Computed values

amorphous In-Zn oxide (In:Zn = 1:1), O atom (bonded to 4 In; 3.83 Å from the defect) at an O vacancy (charge 0; the missing O was bonded to 3 In and 1 Zn; nearest metals Zn at 1.9 Å, In at 2.1 Å, In at 2.2 Å, In at 2.7 Å and Zn at 3.3 Å) by r²SCAN (remark: such values missed their lab check; a learned potential made the glass; the structure isn't a minimum in HSE06; it may ionize in a larger cell) → oxygen-17 quadrupolar coupling C_Q -1.85 MHz, quadrupole asymmetry parameter η 0.53
Mo2CoB2 in Immm, r2SCAN structure, axes a < b < c by r2SCAN with spin–orbit coupling → specific Sharvin conductance, (111) plane 0.719 ×10¹⁵ S/m²
electron-attachment-induced fragmentation of an isolated Sn(OAc)2 molecule into isomerized Sn(OAc)⁻ and OAc by r2SCAN-D4//ωB97X-D3(BJ) (remark: not checked against measurements) → 0 K thermochemical threshold energy 3.03 eV
a-Al2O3 with a surface OH coverage of 7.2 per nm², reaction O-H* + MoO2Br2 → O-MoO2Br* + HBr at a full inhibitor layer of (dimethylamino)trimethylsilane (bound by SiMe3(NMe2) + H* → SiC3H9* + C2H7N; 2.7 per nm²), less one molecule per cell,, 1.11 nm² cell by ωB97M-V//r2SCAN+rVV10 (remark: not checked against measurements; one patch of a glass that a learned potential made; the slab has a lower form) → TS energy relative to separated reactants -0.68 eV, activation energy Ea referenced to the adsorbed state 0.75 eV, inhibitor-induced shift in transition-state energy (inhibited minus uninhibited surface, each at its best site) 0.25 eV, energy of the adsorbed products relative to the separated reactants -0.99 eV, ΔE_rxn (separated reactants → separated products) -0.55 eV
InGaZnO4 (IGZO) in P2/m, substitutional hafnium on the gallium site (HfGa), Ga and Zn ordered in rows, charge +1 by r²SCAN → q_Bader(Zn) averaged over 4 atoms 3.4 Å from the defect center 1.33 e, Q_In (Bader, single atom at r = 3.7 Å from the defect centre) 1.95 e
Cu (copper) in Fm-3m, freestanding 0.51-nm-thick (110)-oriented thin film, 4 atomic layers by PBEsol on rescaled r2SCAN geometries → N(EF) 0.354 states/(eV atom)
Li/V co-substituted AlN in the layered hexagonal phase, kept flat, with cation-site fractions of 16.7% and 16.7%, respectively, stress-free, one quasi-random Al32Li8V8N48 cell by r²SCAN (remark: not checked against measurements; an electronic state is unsure) → a-axis lattice parameter 3.317 Å, unit-cell edge c 4.149 Å
thermal atomic layer deposition of Mo on Mo(110) using Mo(PF3)6 and 1,3-cyclohexadiene, doses: 10 Pa for 2 s then 100 Pa for 10 s, with 5 s purges, chd: 1,3-cyclohexadiene by a mean-field microkinetic model on rev-vdW-DF2 (worse than guessing on published processes) (remark: this model missed its lab check; no growth of Mo, with solid MoC favoured; that may be false, as this functional puts deposition too far uphill) → net per-cycle Mo growth at 100 °C 0.00 atoms/nm²
H-transfer step from adsorbed CH2N to the Ru(10-15) surface, CH2N* → HCN* + H* by optB88-vdW//rev-vdW-DF2 (remark: not checked against measurements) → ΔEr (each adsorbed species calculated separately) -0.46 eV
Si (silicon) in Fd-3m, ordered alloy formed by replacing 1 out of every 8 Si atoms with C, neutral Si7C cell of symmetry P-43m, in shear on (111) along [11-2], other stresses relaxed by r²SCAN → relative volume change at 1.4% shear strain 0.0 %, relative volume change at 3.5% shear strain 0.0 %, relative volume change at 7% shear strain -0.1 %, relative volume change at 10.5% shear strain -0.3 %, relative volume change at 14% shear strain -0.7 %, relative volume change at 17.5% shear strain -1.2 %
amorphous In-Ga-Zn oxide (In:Ga:Zn = 1:3:2), Zn atom (bonded to 5 O; 3.85 Å from the defect) at an O vacancy holding one H (charge +1; as H on metal; the missing O was bonded to 1 In and 2 Ga; nearest metals Ga at 1.8 Å, In at 2.1 Å, Ga at 2.8 Å, Ga at 3.2 Å and Ga at 3.2 Å) by r²SCAN (remark: not checked against measurements; a learned potential made the glass; without the cell's charged background, about 0.2 eV higher per unit of positive charge; with the core hole its sign may differ) → initial-state ΔBE(Zn 1s) vs. the Zn mean in the defect-free film 0.20 eV, initial-state Zn 1s core-level shift (CLS) from the same atom's binding energy in the pristine structure -0.17 eV
elementary step MoF6* + SiH3* → MoF5* + SiH3F* on Si-terminated Mo3Si(110) by rev-vdW-DF2 (remark: this method missed its lab check; DFT didn't follow the whole path; further bonds break past the saddle) → barrier height from the separately adsorbed reactants 0.51 eV
polar orthorhombic (Pca21) Hf0.5Zr0.5O2 with W on 6.25% of the cation sites and compensating vacancies on 3.12% of the cation sites, stress-free, one quasi-random Zr15Hf14W2O64 cell, uniform polarization reversal with the polar and spacer layers swapping roles by HSE06 on r2SCAN+rVV10 geometries (remark: not checked against measurements; may be too low, as this method's own top may lie elsewhere; another path to the same state is lower) → energy barrier for polarization reversal 41.5 meV per formula unit
gas-phase dissociation GeH2(py) → GeH(py) + H, py: pyridine by B2GP-PLYP-D3(BJ)//ωB97X-D3(BJ) (remark: not checked against measurements) → BDE at 0 K 2.85 eV
second transition state in the aqueous cleavage of the Si-N bond of Si(OSiH3)3-NHSiH3 (a cluster model of silicon oxynitride) by HF2⁻, 3 further explicit waters, etchant at 1 mol/L, associative path; at this point: H transfer by B3LYP-D4/C-PCM → Si–N_LG distance (LG: leaving group) 1.809 Å, magnitude of the unstable-mode frequency 428 cm-1
NbC (niobium(IV) carbide) in Fm-3m, cobalt diffusion by exchange with a vacancy, on Nb's site, paired with a vacancy of Nb by PBEsol on r2SCAN geometries (remark: not checked against measurements; the ideal crystal is unstable in this method; a lower path may be missing; activation energies built on it missed their lab check) → migration barrier in all three dimensions 3.85 eV, highest saddle-point energy for solute jumps, relative to the most stable solute–vacancy pair 1.10 eV
interstitial B at the coincidence interface of tetragonal MoSi2(110) with β-Si3N4(0001), one solute atom per 0.53 nm², matched at 3:1 surface cells, rotated by 29.9°, Si3N4 strained by 3.1% and 2.8% by GGA-PBEsol (remark: the same calculation in r2SCAN missed its lab check; an idealized interface, with no sites tried inside the Si3N4; the fracture surfaces are metastable; includes a transfer of charge that parted faces wouldn't have) → free-surface minus interface segregation energy per solute atom (Rice-Wang, negative = embrittling), with the solute on the Si3N4 fracture surface 0.54 eV
reaction SiBrI(g) + e⁻ → SiI⁺(g) + Br⁻(g) + e⁻ by ωB97M-V//ωB97X-D3(BJ) (remark: not checked against measurements) → 0 K thermochemical threshold energy 7.47 eV
homogeneous gas-phase protolytic reaction between Al(CH3)3 and HCOOH producing Al(HCOO)(CH3)2 and CH4 by transition-state theory with Eckart tunneling on PW6B95-D3(BJ)//ωB97X-D3(BJ) (remark: the same calculation in ωB97M-V missed its lab check on rates; in ωB97M-V at 300 °C it's limited by collisions, so only an upper bound; overstated, as the saddle lies below the reactants) → log₁₀ of the rate coefficient in cm³ molecule⁻¹ s⁻¹ at 100 °C in the high-pressure limit -9.4, log₁₀ of the rate coefficient in cm³ molecule⁻¹ s⁻¹ at 200 °C in the high-pressure limit -9.3, log₁₀ of the rate coefficient in cm³ molecule⁻¹ s⁻¹ at 300 °C in the high-pressure limit -9.3, log₁₀ of the rate coefficient in cm³ molecule⁻¹ s⁻¹ at 400 °C in the high-pressure limit -9.6
beta-silicon carbide, substitutional iridium on the silicon site (IrSi) by r2SCAN with HSE06 band edges → lowest thermodynamically stable charge state 0.00 e
gas-phase protolysis ScCp3 + HCl → ScCp2Cl + CpH by r2SCAN-D4//ωB97X-D3(BJ) (remark: the same calculation in ωB97M-V missed its lab check on transition metals' reaction enthalpies) → heat of reaction ΔH at 298 K -96.5 kJ mol⁻¹
AlN (10-10) face with all top aluminum sites singly occupied by OH and all top nitrogen sites singly occupied by hydrogen, surface O atom (bonded to 2 H and Al; donating an H bond to Cl, donating an H bond to O; 0.1 Å above the adsorbate-free surface's top heavy atom) beside reacted HCl (split into Cl (with no bond to the surface) and H (on O)), coverage 1.08 per nm² by r2SCAN ΔSCF on r2SCAN+rVV10 geometries (remark: its lab check passed, but had no case like this; the surface is metastable, as it has a lower form; other products may be lower) → O 1s core ionization energy (relative to the vacuum level of the surface with no adsorbate, calibrated using one experimental peak) 538.39 eV
Y2Ni2In in Cmmm, r2SCAN structure, axes c < a < b by r2SCAN with spin–orbit coupling + Boltzmann transport with a constant relaxation time (remark: the same calculation in r2SCAN missed its lab check on Hall coefficients for a constant mean free path; a component's sign depends on the scattering that is assumed; so anisotropic that a polycrystal's value can lie far from the mean) → normal Hall coefficient at 295 K (low field along a, negative for n-type conduction) -2.80 ×10⁻¹⁰ m³/C, ordinary RH at 295 K (H ∥ b, low-field limit, negative if electron-like) -0.097 ×10⁻¹⁰ m³/C, low-field ordinary Hall coefficient RH at 295 K for B ∥ c -1.25 ×10⁻¹⁰ m³/C, directionally averaged low-field Hall coefficient R0 at T = 295 K -1.38 ×10⁻¹⁰ m³/C
zinc-blende boron nitride, substitutional ruthenium on the boron site (RuB), in the growth that favours it most, with chemical potentials relative to the elements of 0 eV for Ru and -1.6 eV for B by r2SCAN with HSE06 band edges (remark: not converged with the cell's size; an unsure finite-size correction; not checked against measurements) → formation energy (charge +2, Fermi level at VBM) 5.92 eV
In-doped wurtzite ZnO with In on 4.17% of cation sites and charge-compensating vacancies on 2.08% of cation sites, stress-free, one quasi-random Zn45In2O48 cell by r2SCAN+rVV10 (remark: this method missed its lab check) → ε∞,⊥ 4.45, ε∞,∥ 4.50
a regular O atom near the interface of amorphous HfO2 on amorphous InGa3Zn2O8, 2.5 Å into the amorphous InGa3Zn2O8 from interface 1, total charge +1, reaction: O-H → H on another O, sought towards the channel's middle by HISS (remark: one path at one site in one model; not checked against measurements) → activation energy of the forward reaction 0.53 eV, reverse activation energy 1.40 eV, reaction energy (negative = exothermic) -0.87 eV
*MoN(CO)3 → *MoN(CO)2 + *CO on β-Mo2N(001) (Mo/N-terminated) by harmonic transition-state theory on rev-vdW-DF2 (remark: this method missed its lab check on barriers; no saddle, and the path may rise further) → log10 kf(200 °C) in s⁻¹ 8.6, log10 kf(300 °C) in s⁻¹ 9.3, log10 kf(400 °C) in s⁻¹ 9.8, lg(k_rev/s⁻¹) at 300 °C, site-normalised, unit coverages 6.1
amorphous hydrogenated silicon with 10 at.% hydrogen content (simulated as H12Si108), reaction Si-H + H2 → Si-H + H2 of one molecule with one Si-H bond, at one 1.5 Å bond picked as typical, with the attacked Si bonded to H at 1.50, Si at 2.38, Si at 2.39 and Si at 2.41 Å, and the leaving H to 1 Si by rev-vdW-DF2 on r2SCAN+rVV10 geometries (remark: not checked against measurements; a learned potential made the glass; some cells of the glass have a lower form) → energy of the pre-reaction complex relative to the gas-phase molecule and the bare glass 0.16 eV
AlAs (aluminum arsenide), substitutional tin on the aluminum site (SnAl) by DD-RSH-CAM → nearest-neighbour Sn–As distance, charge state +1 2.58 Å, Sn off-site displacement, q = +1 0.04 Å, nearest-neighbour Sn–As distance, charge state -1 2.63 Å, Sn off-site displacement, q = -1 1.14 Å
substitutional Se at the W site in a freestanding 2H-WSe2 monolayer under a compressive biaxial strain of 2% by HSE (remark: such sites, shapes and spins missed their lab check) → total magnetic moment (spin only) in charge state +1 1 Bohr magnetons, total magnetic moment (spin only) in charge state -1 1 Bohr magnetons, total magnetic moment (spin only) in charge state -2 0.0 Bohr magnetons
an O vacancy near the interface of amorphous HfO2 on amorphous InGaZn4O7, 2.9 Å into the amorphous InGaZn4O7 from interface 2, total charge 0, reaction: the O vacancy + H2 → 2 H on its cations by HISS + transition-state theory with a kT/h prefactor (remark: one path at one site in one model; the reactants have a lower arrangement; not checked against measurements) → log10 of the forward rate constant (s⁻¹) from the ZPE-corrected barrier at 125 °C 7.3, log10 of the forward rate constant (s⁻¹) from the ZPE-corrected barrier at 400 °C 9.8
zinc blende GaN co-doped with 25% Ca and 25% Si on the cation sites, stress-free, one quasi-random Ga24Ca12Si12N48 cell by r2SCAN+rVV10 → crystal volume per cation-sublattice site 24.09 Å³